- intermetallic La₂YRh in Cmcm, #63: r²SCAN avg. Bader vol. (La) 31.0 Å³, avg. Bader vol. (Y) 25.7 Å³, avg. Bader vol. (Rh) 32.4 Å³
- YSbO4 in P21/c: r²SCAN me* (DOS) 0.54 mₑ, effective density of states in the conduction band at room temperature 1e+19 cm⁻³, energy difference between the first and second conduction bands 1.57 eV, valence-band hole effective mass 5.9 mₑ, hole DOS mass mdh 7.3 mₑ, effective density of states at the valence band edge at room temperature 4.9e+20 cm⁻³
- hafnium silicide (Hf₃Si₂) in P4/mbm, #127: r²SCAN average interband ε₂ between 800 and 2500 nm 29
- Pt2Sb in C2/m: r²SCAN Pt 5d orbital occupancy per atom 9.0, platinum 5d band centre (filled states only, Fermi level at zero) -3.40 eV, Sb 5s orbital occupancy per atom 1.7, antimony 5s band centre (filled states only, Fermi level at zero) -9.94 eV, Sb 5p orbital occupancy per atom 3.1, antimony 5p band centre (filled states only, Fermi level at zero) -4.55 eV
- CuAsTeO6 in P-31c: r²SCAN DOS at EF with SOC 0.21 per eV per atom
- Cs₃ICl₂ in P3̄m1, #164: r²SCAN+rVV10 avg. Bader vol. (Cs) 40.7 Å³, avg. Bader vol. (I) 61.8 Å³, avg. Bader vol. (Cl) 40.3 Å³
- intermetallic La₂PdCu₅ in Cmcm, #63: r²SCAN 5d-projected local density of states at the Fermi level per eV per lanthanum atom 0.93, 4f-projected local density of states at the Fermi level per eV per lanthanum atom 0.11, 4d-projected local density of states at the Fermi level per eV per palladium atom 0.14, 3d-projected local density of states at the Fermi level per eV per copper atom 0.081
- intermetallic ScCuSn₂ in Cmcm, #63: r²SCAN volumetric mass density 6.69 g/cc